DFT results

Compound & Symmetry & System & Functional & Remark & Result \\
\hline
bare Cu(111) surface & - & reaction [C2H5O]* + Hf(MeCp)2Me(OMe) → Me* + [C2H5O]Hf(MeCp)2(OMe) (Hf(MeCp)2Me(OMe) = methoxo(methyl)bis(methylcyclopentadienyl)hafnium) at a full inhibitor layer of ethanol (bound by EtOH → C2H5O* + ½ H2; 4.7 per nm²), simulation cell cross-section 1.48 nm² & optB88-vdW//r2SCAN+rVV10 & not checked against measurements; an unconfirmed saddle & E$_{TS}$ relative to the separated reactants 0.45 eV; activation energy from the adsorbed state 1.29 eV \\
a-InGaZnO (In:Ga:Zn = 1:3:6) & - & O atom (neighbours Zn at 1.85 Å (which has 3 O), Zn at 1.90 Å (4 O), Zn at 1.94 Å (4 O); 2.81 Å from the defect) at an O vacancy (charge 0; the missing O was bonded to 1 In, 1 Ga and 1 Zn; nearest metals Ga at 1.7 Å, In at 1.8 Å, Zn at 2.5 Å, Zn at 3.3 Å and Zn at 3.5 Å) & r2SCAN with half a core hole & such values missed their lab check; a learned potential made the glass & defect-induced shift of the same atom's O K-edge onset -0.44 eV; O K-edge XAS spectral centroid relative to that of the same atom in the absence of the defect -0.14 eV \\
CH$_{3}$Cl* on Rh(111) & - & - & rev-vdW-DF2 & - & d$_{min}$(Cl–Rh), adsorbate Cl to surface Rh 2.44 Å; longest intra-adsorbate C-H bond length 1.10 Å; C–Cl bond length in the adsorbate 1.82 Å \\
Al(MeCp)Cl adsorbed on Al/Sc-terminated Al3Sc(111) & - & - & optB88-vdW//rev-vdW-DF2 & the same calculation in rev-vdW-DF2 missed its lab check & formation energy relative to Al(s), CH$_{4}$(g), HCl(g) and H$_{2}$(g) 3.55 eV \\
the reaction CH2CHCHC* + O* → CHCHCHC* + OH* on Ru(10-11) & - & - & harmonic transition-state theory on RPBE//rev-vdW-DF2 & a lower path, on which other bonds change too, may exist & base-10 logarithm of the per-site forward rate constant in s⁻¹ at 200 °C and unit coverages -2.8; base-10 logarithm of the per-site forward rate constant in s⁻¹ at 300 °C and unit coverages -0.1; base-10 logarithm of the per-site forward rate constant in s⁻¹ at 400 °C and unit coverages 1.9; log₁₀(k_−1/s⁻¹), reverse step, per site with θ = 1 for each reacting adsorbate, T = 300 °C 1.7 \\
β-silicon nitride & - & cadmium-on-silicon substitution (Cd$_\text{Si}$), charge -2, atom: N with 2 Si at 1.63 to 1.64 Å and 1 Cd at 2.07 Å, 2.1 Å from the defect & r²SCAN & - & net Bader charge on N in the ground state -2.16 e; change in N Bader charge relative to the perfect crystal 0.15 e \\
Ir & Fm-3m & Si on Ir's site at the 1/2⟨110⟩ edge dislocation, Burgers vector 1/2⟨110⟩, line along ⟨112⟩, glide plane (111), one defect per 9.4 Å of line & GGA-PBEsol & - & nearest-neighbor distance of Si at the dislocation core 2.46 Å; Löwdin charge on Si at the dislocation core -0.23 e; distance of the lowest-energy site from the dislocation core centre 2.9 Å; excess Voronoi volume of its most stable site in the clean dislocation core -1.8 % \\
bare monoclinic HfO2(-111) & - & ordered monolayer of the carboxylic acid C19H38O2 (R-COOH → RCOO* + H*, R = octadecyl, H* on a surface anion) & r2SCAN+rVV10 on rev-vdW-DF2 geometries & this kind of calculation missed its lab check & optimal packing density in terms of energy per molecule, comparing 2.29 and 4.58 2.29 molecules/nm² \\
gas-phase reaction AlF3 + H2O → AlF2(OH) + HF & - & - & r2SCAN-D4//PBE0-D3(BJ) & not checked against measurements; the saddle lies below the separated products; the barrier from the reactants' complex may be much higher & Δ‡H (one step, 298 K, from separated reactants) 10.4 kJ mol⁻¹ \\
tetragonal BaTiO3 & P4mm & interstitial Cr & r²SCAN & the perfect host is probably unstable at 0 K; a lower state may be missing & Cr local moment for q = +4 (PAW sphere) 1.70 μ_B; Cr local moment for q = +3 (PAW sphere) 2.43 μ_B; Cr local moment for q = +2 (PAW sphere) 3.09 μ_B \\
amorphous SrTiO3 & - & reaction Sr-O + H2O → Sr-OH + H-O of one molecule with one Sr-O bond, at one 2.41 Å bond picked for a low product, with the attacked Sr bonded to 7 O, and the leaving O to 1 Ti and 3 Sr at angles of 98°, 112° and 116° to the bond & PBE0-D3(BJ) on r2SCAN+rVV10 geometries & barely checked against measurements; a learned potential made the glass; other bonds change too; probably about 0.2 eV too low, to judge by coupled cluster on molecules; the search is unsure in glasses with a metal; the attacked bond doesn't fully break & E(TS) − E(free molecule) − E(empty glass) -0.64 eV; activation energy E$_{a}$ from the lowest-energy pre-reaction state at the bond 0.59 eV \\
amorphous In-Ga-Zn oxide (In:Ga:Zn = 3:1:2) & - & O atom (bonded to 3 In and 1 Ga; 3.93 Å from the defect) at an O vacancy (charge +2; the missing O was bonded to 2 In and 1 Ga; nearest metals In at 2.2 Å, In at 2.5 Å, Ga at 3.0 Å, Ga at 3.1 Å and In at 3.3 Å) & HSE06 on r2SCAN geometries & such values missed their lab check; a learned potential made the glass; includes a lasting rearrangement of the glass & ¹⁷O quadrupole coupling constant (C_Q) 3.37 MHz \\
the reaction CH2C(CH)CH* → CH2CCH* + CH* on Ru/Si-terminated CsCl-type RuSi(110) & - & - & rev-vdW-DF2 & not checked against measurements & surface reaction energy ΔE, each adsorbate in its own cell 0.19 eV \\
the reaction CH2C(O)CHCHCH* + O* → CH2C(O)CHCCH* + OH* on Mo(110) & - & - & optB88-vdW//rev-vdW-DF2 & not checked against measurements & surface reaction energy ΔE, each adsorbate in its own cell 0.70 eV \\
neutral Br atom interacting with a neutral Pd atom in vacuum & - & lowest-energy state found, zero impact parameter, as a function of c.m. collision energy & scalar-relativistic ωB97M-V & not checked against measurements & r$_{min}$(E = 1 eV) 1.851 Å; r$_{min}$(E = 3 eV) 1.762 Å; r$_{min}$(E = 10 eV) 1.590 Å; r$_{min}$(E = 30 eV) 1.379 Å; r$_{min}$(E = 100 eV) 1.123 Å; r$_{min}$(E = 300 eV) 0.897 Å \\
the reaction Ni(CH2CHCH2)* + H* → Ni* + CH3CHCH2* on Ni/Si-terminated NiSi(111) & - & - & harmonic transition-state theory on RPBE//rev-vdW-DF2 & the saddle is only one stage's, and another may be higher; DFT didn't follow the whole path & base-10 logarithm of the per-site forward rate constant in s⁻¹ at 200 °C and unit coverages 1.5; base-10 logarithm of the per-site forward rate constant in s⁻¹ at 300 °C and unit coverages 3.7; base-10 logarithm of the per-site forward rate constant in s⁻¹ at 400 °C and unit coverages 5.2; log₁₀(k_−1/s⁻¹), reverse step, per site with θ = 1 for each reacting adsorbate, T = 300 °C 4.2 \\
amorphous InGaZnO4 & - & Ga atom (bonded to 5 O; 3.71 Å from the defect) at an O vacancy holding one H (charge -1; as H on metal; the missing O was bonded to 3 In and 1 Zn; nearest metals Zn at 1.6 Å, In at 2.0 Å, In at 2.3 Å, In at 2.5 Å and Ga at 3.6 Å) & r²SCAN & such values missed their lab check; a learned potential made the glass; metals trap two of the electrons, and in HSE06 such forms are almost never as stable as charge +1 & ⁷¹Ga QCC (C_Q) -12.0 MHz; asymmetry η$_{Q}$ of the quadrupole coupling tensor 0.74 \\
β-Ga2O3 & C2/m & Ar migration by the interstitial mechanism, path: the lowest for long-range travel along one line, charge 0 & HSE & not checked against measurements & diffusion barrier 0.32 eV; migration volume (positive if pressure raises the barrier) 0.5 Å3; ∂E$_{m}$/∂ε$_{biax}$ in the (001) plane, tensile strain positive -10 meV/%; strain derivative of the migration barrier for uniaxial stress along [100] (tensile strain positive) 2 meV/% \\
4-atom Mn cluster on bare distorted cubic TaN(100) & - & lowest in energy among the flat-lying isomers & GGA-PBEsol & a soft, vacancy-free slab, unlike the real crystal & shortest Mn-Mn distance in the cluster 2.44 Å; shortest distance to a surface N atom 1.88 Å; q$_{B}$(cluster) 0.67 e; net spin magnetisation of the cluster by Hirshfeld partitioning 0.2 μ_B; E$_{adh}$, frozen free-cluster reference (positive = bound) 8.36 eV \\
amorphous ternary oxide containing indium and zinc in a mole ratio of 5 to 1 & - & In atom (bonded to 4 O; 3.72 Å from the defect) at an O vacancy (charge 0; the missing O was bonded to 3 In; nearest metals In at 1.9 Å, In at 2.5 Å, In at 2.5 Å, In at 3.1 Å and In at 3.3 Å) & r²SCAN & not checked against measurements; a learned potential made the glass; it may ionize in a larger cell; with the core hole its sign may differ & initial-state contribution to the In 1s binding energy shift from the average over In atoms in the defect-free film -0.39 eV; initial-state In 1s core-level shift (CLS) from the same atom's binding energy in the pristine structure -0.22 eV \\
interstitial Ga impurity in a-Si:H with hydrogen concentration of 10 at.% & - & charge state +1, averaged over cells & DD-PBE0 on r2SCAN geometries & not checked against measurements; a learned potential made the glass; a saddle is unconfirmed; an electronic state is unsure; may be too low, as a lower state was found & energy barrier to migrate 10 Å from the most stable site 2.14 eV \\
amorphous ternary oxide containing indium and zinc in a mole ratio of 1 to 1 & - & Zn atom (bonded to 5 O; 3.93 Å from the defect) at an O vacancy (charge +2; the missing O was bonded to 1 In and 3 Zn; nearest metals Zn at 1.9 Å, In at 2.1 Å, Zn at 2.2 Å, Zn at 3.1 Å and Zn at 3.2 Å) & HSE06 on r2SCAN geometries & such values missed their lab check; a learned potential made the glass & ⁶⁷Zn quadrupole coupling constant (C_Q) 21.3 MHz \\
a-InGaZnO (In:Ga:Zn = 4:2:3) & - & In atom (bonded to 5 O; to 6 O without the defect; 2.30 Å from the defect) at an O vacancy holding one H (charge +1; as H on metal; the missing O was bonded to 2 In and 1 Ga; nearest metals Ga at 1.7 Å, In at 2.2 Å, In at 2.3 Å, Zn at 2.7 Å and Zn at 3.5 Å) & LAK on r2SCAN geometries & such values missed their lab check, which had only other elements; a learned potential made the glass & ¹¹⁵In NMR quadrupolar coupling parameter C_Q 214 MHz \\
4H-silicon carbide & - & cobalt-on-silicon substitution (Co$_\text{Si}$), at the h site of Si, total magnetic moment 0 μ_B for q = +1 and 1 μ_B for q = 0 & HISS & such values missed their lab check & 0 K emission peak width (FWHM) for capture of a CBM electron by the +1 charge state 0.37 eV; emission FWHM at 0 K for hole capture in charge state 0 0.36 eV \\
monoclinic zirconia & P2$_{1}$/c, No. 14 & iron-on-zirconium substitution (Fe$_\text{Zr}$), charge +1, spin 5/2, about C1 symmetry, nucleus: O with 1 Fe at 2.07 Å and 3 Zr at 2.11 to 2.24 Å, 2.07 Å from the atom with the most spin & DD-PBE0 on HSE06 geometries & - & isotropic hyperfine interaction with the oxygen-17 nucleus -13.3 MHz; anisotropic part b of the ¹⁷O hyperfine interaction (A∥ = a$_{iso}$ + 2b) -3.42 MHz; ¹⁷O quadrupolar coupling constant C$_{Q}$ -1.87 MHz; net unpaired spin inside the atomic Voronoi polyhedron 0.117 electrons \\
Be/Zr co-substituted wurtzite AlN with cation-site fractions of 16.7% Be and 16.7% Zr & - & cell and ions relaxed to zero stress, single Al$_{32}$Be$_{8}$Zr$_{8}$N$_{48}$ SQS cell & HSE & this method missed its lab check & calculated E$_{gap}$ (counting any defect levels) 3.45 eV \\
dissociative attachment of a free electron to C$_{3}$F$_{3}$ (gas phase, products CFCCF⁻ and F) & - & parent molecule: trifluoropropargyl radical & ωB97M-V//ωB97X-D3(BJ) & not checked against measurements & thermochemical onset at 0 K 3.00 eV \\
methylated a-SiO$_{2}$ (SiOCH model) with 2.8 Si-CH$_{3}$ and 1.4 OH per nm² & - & reaction Ru(cymene)(chd) → Ru(cymene)* + chd (Ru(cymene)(chd) = (1,3-cyclohexadiene)(p-cymene)ruthenium), simulation cell cross-section 1.45 nm² & rev-vdW-DF2//r2SCAN+rVV10 & r2SCAN+rVV10 missed its lab check on barriers; a higher saddle may lie on the way; a lower path may exist; one patch of a glass that a learned potential made; the slab may have a lower form & activation energy from the adsorbed state 3.59 eV; E$_{TS}$ relative to the separated reactants 2.80 eV \\
As on Se's site in free-standing monolayer InSe & - & - & rev-vdW-DF2 & not checked against measurements & neutral formation energy referenced to solid As and solid Se 1.75 eV \\
hexagonal lanthanum oxide & - & argon interstitial defect (Ar$_\text{i}$) & HSE & the guest may have taken a host atom's site & shortest Ar–O separation, defect charge +2 2.55 Å \\
lanthanum copper silicide LaCuSi & P6$_{3}$/mmc, No. 194 & crystal structure from r2SCAN & GGA-PBEsol & - & ρ₀λ product along a (constant mean free path approximation) 25.1 ×10⁻¹⁶ Ω m²; ρλ along the c axis at constant λ 64.0 ×10⁻¹⁶ Ω m²; resistivity times electron mean free path (same λ for all states, from the directional mean of the conductivity) 31.5 ×10⁻¹⁶ Ω m² \\
[WO$_{2}$(HPO$_{4}$)(OH)(H$_{2}$O)$_{2}$]⁻ = [WO$_{2}$(HPO$_{4}$)(OH)$_{2}$(H$_{2}$O)]²⁻ + H⁺ (aqueous) & - & ligand, in any protonation state: phosphate & PBE0-D3(BJ)/SMD//B3LYP-D4 with no outer waters and a literature proton hydration energy & the same calculation in ωB97M-V/SMD missed its lab check; the method's mean absolute error on like measurements is 4.1 log units & −log K$_{a}$ at 25 °C 5.9 \\